compound	space group	system	functional	remark	result
a-InGaZnO (In:Ga:Zn = 10:1:1)	-	O atom (bonded to 3 In; 3.23 Å from the defect) at an O vacancy with one H 2.3 Å away (charge -1; as H on metal; the missing O was bonded to 3 In; the metals nearest to the vacant site are In at 1.5 Å, In at 1.9 Å, In at 2.3 Å, In at 3.1 Å and In at 3.5 Å)	LAK on r2SCAN geometries	such values missed their lab check; a learned potential made the glass; it may ionize in a larger cell; metals trap two of the electrons, and in HSE06 such forms are almost never as stable as charge +1	¹⁷O NMR quadrupolar coupling parameter C_Q 4.11 MHz
cobalt atom replacing rhodium at the Σ3 [1-10](112) symmetric tilt grain boundary in RhAl of CsCl type	-	solute coverage of one atom per 0.87 nm²	RPBE	not checked against measurements	Rice-Wang ΔW<sub>sep</sub> per solute, no solute migration to a better surface site after cleavage (< 0 embrittling) 0.25 eV
α-Al<sub>2</sub>O<sub>3</sub>	#167	chlorine–germanium complex (Cl<sub>O</sub>–Ge<sub>Al</sub>), charge -1, spin 1/2, about C1 symmetry, nucleus: O with 4 Al at 1.87 to 1.99 Å, 2.78 Å from the atom with the most spin, mean of 2 alike	PBEsol on HSE06 geometries	-	¹⁷O Fermi contact term -64.0 MHz; anisotropic ¹⁷O hyperfine coupling constant b (A∥ = a + 2b) -5.87 MHz; ¹⁷O nuclear quadrupole coupling e²Qq/h 2.24 MHz; Voronoi spin population of the atom 0.054 electrons
hydroxylated monoclinic HfO<sub>2</sub>(-111) slab carrying 2.3 terminal OH groups, 2.3 bridging OH groups and 2.3 H<sub>2</sub>O molecules per square nanometer of surface	-	Si atom (in C4H12NSi; bonded to 2 H and N, and to O of the surface) of the adsorbed product of the step O-H* + SiH2(NEt2)2 → O-SiH2(NEt2)* + HNEt2, areal coverage of 0.76 per square nanometer	r2SCAN on r2SCAN+rVV10 geometries	the product may have lower forms	ground-state QTAIM charge of Si 2.89 e; Si Bader charge (core-hole state, incl. hole charge) 2.48 e; extra electrons in the adsorbate's Bader volumes with the core hole relative to the ground state (overestimate of charge transfer) 0.30
a-InGaZnO (In:Ga:Zn = 1:3:6)	-	Ga atom (bonded to 4 O; 3.51 Å from the defect) at an O vacancy (charge +2; the missing O was bonded to 1 Ga and 3 Zn; nearest metals Zn at 2.0 Å, Zn at 2.5 Å, Zn at 2.8 Å, Zn at 2.8 Å and Ga at 3.0 Å)	LAK on r2SCAN geometries	such values missed their lab check; a learned potential made the glass; includes a lasting rearrangement of the glass; the sign means little, as η is near 1	⁷¹Ga quadrupolar coupling constant C_Q -17.8 MHz
amorphous InGaO_x (In/Ga = 1/2)	-	Ga atom (bonded to 5 O; 3.09 Å from the defect) at an O vacancy holding one H (charge -1; as H on metal; the missing O was bonded to 3 Ga; nearest metals Ga at 2.0 Å, Ga at 2.0 Å, Ga at 2.6 Å, In at 3.2 Å and Ga at 3.3 Å)	DFT-r2SCAN	such values missed their lab check; a learned potential made the glass; metals trap two of the electrons, and in HSE06 such forms are almost never as stable as charge +1	⁷¹Ga quadrupolar coupling constant C_Q 15.7 MHz; quadrupole asymmetry parameter η 0.31
zinc blende InSb	-	nickel interstitial (Ni<sub>i</sub>)	DD-RSH-CAM	an unsure finite-size correction; a lower state may be missing; spin-orbit coupling matters here, and is left out; less sure for a partly filled d or f shell; a charge may not be stable; this method missed its lab check	transition level ε(2+/+) measured from the VBM 0.12 eV; transition level ε(2+/+) measured down from the CBM 0.31 eV
amorphous GaZnO_x (Ga/Zn = 2/1)	-	Ga atom (bonded to 4 O; 3.96 Å from the defect) at an O vacancy holding one H (charge +1; as H on metal; the missing O was bonded to 2 Ga and 1 Zn; nearest metals Ga at 2.1 Å, Zn at 2.4 Å, Ga at 2.5 Å, Ga at 2.6 Å and Zn at 3.2 Å)	DFT-r2SCAN	such values missed their lab check; a learned potential made the glass	⁷¹Ga quadrupolar coupling constant C_Q 9.2 MHz; quadrupole asymmetry parameter η 0.55
reaction NH<sub>2</sub>OH + GeH<sub>2</sub>(SiH<sub>3</sub>)<sub>2</sub> → GeH(ONH<sub>2</sub>)(SiH<sub>3</sub>)<sub>2</sub> + H<sub>2</sub> in aqueous solution	-	undissociated solutes at 1 mol L⁻¹ in pure water, no explicit solvent molecules	r2SCAN-D4/SMD//B3LYP-D4	checked against only a few measurements	free energy of reaction ΔG<sub>r</sub> (T = 25 °C) 10.3 kJ/mol
α-quartz SiO2(0001) with 9.7 F per nm²	-	etch step (*O)2SiF2 + F(g) → (*O)SiF3 + *O• (F• breaking the Si-O back bond, from the Si side), 1.44 nm² cell	RPBE//r2SCAN+rVV10	not checked against measurements	ΔE<sub>ads</sub> before reaction (negative if bound) -0.09 eV; energy of reaction, separated reactants to product -0.53 eV; reaction energy relative to the separated reactants, at the most favorable site found -0.80 eV
a single Mg adatom at a B step (with a triangular microfacet) of Al(111)	-	-	transition-state theory on PBEsol with r2SCAN+rVV10's prefactor	the same calculation in r2SCAN+rVV10 missed its lab check on barriers	rate constant k(25 °C) per path for hops along the step's lower edge 1.7e+08 s⁻¹; rate constant k(100 °C) per path for hops along the step's lower edge 1.2e+09 s⁻¹; rate constant k(250 °C) per path for hops along the step's lower edge 1.2e+10 s⁻¹; rate constant k(400 °C) per path for hops along the step's lower edge 4.1e+10 s⁻¹
single Rh dopant replacing a host atom 4.6 Å under the Mo(100) surface	-	-	r2SCAN+rVV10 on rescaled rev-vdW-DF2 geometries	the same calculation in rev-vdW-DF2 missed its lab check on pure metals	reaction energy ΔE for host + Rh(s) → Rh-substituted host + Mo(s) 0.40 eV
β-Si<sub>3</sub>N<sub>4</sub>(0001) with surface densities of 6.0 nm⁻² for OH and 6.0 nm⁻² for NH	-	band of the O-H stretch of OH bonded to Si (one mode per cell) at the reacting site after the step O-H* + HfCl4 → O-HfCl3* + HCl, computational cell 1.5 nm² in area	HSE06-D3(BJ)	such values missed their lab check in r2SCAN+rVV10; the product may have lower forms	vibrational frequency in the harmonic approximation 3871 cm⁻¹
prereaction complex for WCl<sub>5</sub>(g) + Si(OSiH<sub>3</sub>)<sub>3</sub>(g) → WCl<sub>4</sub>(g) + SiCl(OSiH<sub>3</sub>)<sub>3</sub>(g)	-	triplet; second reactant: a molecular model of an E′ centre, which is a threefold Si with an unpaired electron; surface modeled: silica	ωB97X-D3(BJ)	-	entropy difference ΔS vs. free reactants (298 K, 1 bar) -221.3 J/(mol K); r_W–O (extra reactant–reactant bond) 2.25 Å; order of the additional tungsten-oxygen bond between the two reacting species from Mayer analysis 0.28; total Hirshfeld charge of the reactant 1 fragment 0.01 e; net spin population (α − β) on the first reactant moiety 0.99
a free-standing (100) film of 6 cation layers cut from polar orthorhombic (Pca21) Hf0.5Zr0.5O2	-	polar axis c, Hf and Zr in alternate planes, 1×2 cell, bare, doped with 2 Sc for Hf and 1 O vacancy per 51 Å² cell, dopants in the second cation layer at the face with the lower vacuum level before doping	one-shot HSE06 on r2SCAN+rVV10 orbitals and geometries	not checked against measurements; the doped film is only metastable	E<sub>sol</sub>, Sc from bixbyite Sc<sub>2</sub>O<sub>3</sub>, monoclinic HfO<sub>2</sub> given off 0.476 eV per Sc
gaseous BMe3(PMe3)	-	name: trimethyl(trimethylphosphine)boron	G0W0@ωB97X-D3(BJ)//ωB97X-D3(BJ)	not checked against measurements	BE of occupied level 11 (levels counted from the highest, degeneracies grouped) 20.9 eV; BE of occupied level 12 (levels counted from the highest, degeneracies grouped) 22.1 eV; BE of occupied level 13 (levels counted from the highest, degeneracies grouped) 23.1 eV; BE of occupied level 14 (levels counted from the highest, degeneracies grouped) 25.0 eV